First-principles data

At the r2SCAN on r2SCAN+rVV10 geometries level, a surface Hf atom (bonded to 6 O and H; 1.1 Å below the adsorbate-free surface's top heavy atom) beside reacted B2H6 (rearranged) on hydroxylated monoclinic HfO2(001) surface (7.6 bridging OH/nm²) (adsorbed at a surface density of 0.95 × 10¹⁴ per cm²) (remark: other products may be lower) shows a Bader charge of Hf (ground state) of 2.63 e and a Bader charge of Hf (with the core hole, counting its charge) of 2.76 e.